{"compound": "β-TeO3 (11-26) surface", "method": "DFT (r2SCAN)", "surface energy [J m-2]": 1.34}
{"compound": "B2 TiBe (211) surface", "method": "DFT (r2SCAN)", "surface energy [J m-2]": 2.75}